formula	symmetry	theory	result
Ce5C2Br9	Pnma, no. 62	r²SCAN+U	effective density of valence states at 300 K 2.2e+20 per cm³; distance to the next valence band of its spin 0.00 eV; distance to the valence top of the other spin 0.01 eV
Ba2UNpO6	P-1, no. 2	r²SCAN+U	effective density of valence states at 300 K 5.3e+19 per cm³; distance to the next valence band of its spin 0.48 eV; distance to the valence top of the other spin 2.80 eV
(NH4)2MnF6	P63mc	r²SCAN+U+rVV10	effective density of valence states at 300 K 4.2e+21 per cm³; distance to the next valence band of its spin 0.00 eV; distance to the valence top of the other spin 0.23 eV
Y3GeO7	C2221, no. 20	r²SCAN	effective density of valence states at 300 K 8.2e+19 per cm³; distance to the next valence band of its spin 0.14 eV; distance to the valence top of the other spin 0.08 eV
BaOsF6	R-3, no. 148	r²SCAN	effective density of valence states at 300 K 2e+21 per cm³; distance to the valence top of the other spin 0.67 eV
BaYb6Si7O24	P21/m	r²SCAN	effective density of valence states at 300 K 7.5e+20 per cm³; distance to the next valence band of its spin 0.00 eV; distance to the valence top of the other spin 0.08 eV
ordered Rb0.5K0.5EuAs	P4mm, no. 99	r²SCAN+rVV10	effective density of valence states at 300 K 4.7e+21 per cm³; distance to the next valence band of its spin 0.00 eV; distance to the valence top of the other spin 1.28 eV
Cs5AmO6	C2/m, no. 12	r²SCAN	effective density of valence states at 300 K 4.2e+20 per cm³; distance to the next valence band of its spin 0.85 eV; distance to the valence top of the other spin 0.93 eV